- magnesium nickel iodide MgNiI4 (P2/m, no. 10): r²SCAN+U+rVV10 mean electron mass 4.70 m_e